DFT results

Q: What does DFT-r2SCAN give for the (1 0 1) surface plane of lanthanum nickel oxide La$_{3}$Ni$_{2}$O$_{6}$ (I4/mmm, no. 139) (outermost layer NiO, subsurface O)?
A: The surface relaxation Δz of the outer O atoms (relative to the slab center, outward positive) is -0.15 angstrom and the surface relaxation Δz of the outer Ni atoms (relative to the slab center, outward positive) is -0.14 angstrom.

Q: What does DFT-r2SCAN give for the (100) surface of Mg2SnO4 (P4122) (ending in half a plane of O over half a plane of Mg, half a plane of O and MgSn)?
A: The surface relaxation Δz of the outer O atoms (relative to the slab center, outward positive) is -0.45 angstrom.